crystal & system & method & volume [Å³ per atom] \\
\hline
gamma TiAl & -2% uniaxial deformation along [100] & PBE & 16.1 \\